* Te5VY2 (P-1, no. 2): r2SCAN+rVV10 ρ 5.68 g/cm^3, E_compound − E_competing phases 67 meV atom⁻¹, cohesive energy of the solid 4.46 eV per atom, DOS at EF 0.18 per eV per atom
* Zn4TiO5 (Cmc21): r2SCAN+U ρ 5.60 g/cm^3, E_compound − E_competing phases 50 meV atom⁻¹, DOS at EF 0.03 per eV per atom
* BaHfNi2O6 (C2, no. 5): r2SCAN+U ρ 6.06 g/cm^3, E_compound − E_competing phases 142 meV atom⁻¹
* CdFe2Te4 (P21, no. 4): r²SCAN ρ 5.43 g/cm^3, E_compound − E_competing phases 87 meV atom⁻¹, cohesive energy of the solid 2.93 eV per atom
* IrRu3 (R-3m, no. 166): r²SCAN ρ 15.04 g/cm^3, E_compound − E_competing phases 36 meV atom⁻¹, cohesive energy of the solid 6.53 eV per atom, DOS at EF 0.89 per eV per atom
* O5Ti2Zn2 (C2/m, no. 12): r2SCAN+U ρ 4.72 g/cm^3
* AlBF4S (P-1, no. 2): r2SCAN+rVV10 ρ 2.52 g/cm^3, E_compound − E_competing phases 45 meV atom⁻¹, cohesive energy of the solid 5.26 eV per atom
* Al4GaN5 (Cmc21, no. 36): r²SCAN ρ 3.88 g/cm^3, E_compound − E_competing phases 2 meV atom⁻¹, cohesive energy of the solid 5.55 eV per atom
* Ge3KN3 (P21/c, no. 14): r²SCAN ρ 4.52 g/cm^3, cohesive energy of the solid 3.97 eV per atom
* MnO7RuS (P-1, no. 2): r2SCAN+U+rVV10 ρ 3.61 g/cm^3, E_compound − E_competing phases 69 meV atom⁻¹
* Ga2NTi2 (P-3m1, no. 164): r²SCAN ρ 5.90 g/cm^3, E_compound − E_competing phases 49 meV atom⁻¹, cohesive energy of the solid 5.00 eV per atom, DOS at EF 0.42 per eV per atom
* Co3In2IrTi2 (P4/nmm, no. 129): r²SCAN ρ 9.97 g/cm^3, E_compound − E_competing phases 16 meV atom⁻¹, cohesive energy of the solid 4.80 eV per atom, DOS at EF 0.22 per eV per atom
* CuNi4Pd4 (I4/mmm, no. 139): PBEsol ρ 10.73 g/cm^3, E_compound − E_competing phases 32 meV atom⁻¹, DOS at EF 1.15 per eV per atom
* Fe5GaMn2N8 (Cm, no. 8): r²SCAN ρ 5.36 g/cm^3, E_compound − E_competing phases 68 meV atom⁻¹, cohesive energy of the solid 4.69 eV per atom, DOS at EF 0.19 per eV per atom
* Bi2CoCuO6 (P-1, no. 2): r2SCAN+U+rVV10 ρ 8.25 g/cm^3, E_compound − E_competing phases 66 meV atom⁻¹
* AlGeN3Zn (P21, no. 4): r²SCAN ρ 5.20 g/cm^3, E_compound − E_competing phases 10 meV atom⁻¹, cohesive energy of the solid 4.64 eV per atom
* Cu3O3Sc (P2, no. 3): r²SCAN ρ 5.46 g/cm^3, E_compound − E_competing phases 131 meV atom⁻¹, cohesive energy of the solid 5.04 eV per atom, DOS at EF 0.07 per eV per atom
* Al2Ge2Sr (I4/mmm, no. 139): r²SCAN ρ 4.26 g/cm^3, cohesive energy of the solid 3.76 eV per atom, DOS at EF 0.119 per eV per atom
* Zn2PdIrS5 (Pm): r2SCAN+rVV10 ρ 6.00 g/cm^3, E_compound − E_competing phases 84 meV atom⁻¹, cohesive energy of the solid 4.05 eV per atom, DOS at EF 0.06 per eV per atom
* BiGa5Ge2 (Cm, no. 8): r²SCAN ρ 5.73 g/cm^3, E_compound − E_competing phases 49 meV atom⁻¹, cohesive energy of the solid 2.99 eV per atom
* Be4Si2BPN8 (P1): r²SCAN ρ 3.27 g/cm^3, E_compound − E_competing phases 53 meV atom⁻¹, cohesive energy of the solid 5.78 eV per atom
* Fe4Ni2Y9 (P-1, no. 2): r²SCAN ρ 5.33 g/cm^3, cohesive energy of the solid 4.33 eV per atom, DOS at EF 0.813 per eV per atom
* Ga2O2Ti (Pmma, no. 51): r²SCAN ρ 5.33 g/cm^3, E_compound − E_competing phases 390 meV atom⁻¹, cohesive energy of the solid 4.81 eV per atom, DOS at EF 0.25 per eV per atom
* BeMgO2 (P41212, no. 92): r²SCAN ρ 2.91 g/cm^3, E_compound − E_competing phases 126 meV atom⁻¹, cohesive energy of the solid 5.65 eV per atom
* ReSc2 (P-3m1, no. 164): r²SCAN ρ 7.26 g/cm^3, E_compound − E_competing phases 46 meV atom⁻¹, cohesive energy of the solid 5.34 eV per atom, DOS at EF 0.84 per eV per atom
* rutile nickel dioxide: r²SCAN ρ 5.79 g/cm^3, cohesive energy of the solid 4.20 eV per atom, DOS at EF 0.75 per eV per atom
* SrC2 (P2): r²SCAN ρ 3.62 g/cm^3, E_compound − E_competing phases 60 meV atom⁻¹, cohesive energy of the solid 5.76 eV per atom [measured: SrC2 (tetragonal, I4/mmm): density 3.2 g/cm³]
* Ge2La3Nb2 (P4/nmm, no. 129): r²SCAN ρ 6.75 g/cm^3, E_compound − E_competing phases 92 meV atom⁻¹, cohesive energy of the solid 5.19 eV per atom, DOS at EF 0.58 per eV per atom
* CMgN2Ti2 (P-3m1, no. 164): r²SCAN ρ 4.47 g/cm^3, E_compound − E_competing phases 26 meV atom⁻¹, cohesive energy of the solid 6.07 eV per atom, DOS at EF 0.10 per eV per atom
* Hf2Ni3V5 (P21/m, no. 11): r²SCAN ρ 9.29 g/cm^3, E_compound − E_competing phases 34 meV atom⁻¹, cohesive energy of the solid 5.24 eV per atom, DOS at EF 0.80 per eV per atom
* Al2MnSn (P1, no. 1): r²SCAN ρ 4.83 g/cm^3, E_compound − E_competing phases 58 meV atom⁻¹, cohesive energy of the solid 3.56 eV per atom, DOS at EF 0.30 per eV per atom
* Cu2O3Zn2 (Amm2, no. 38), spin-unpolarized: r2SCAN+U ρ 5.85 g/cm^3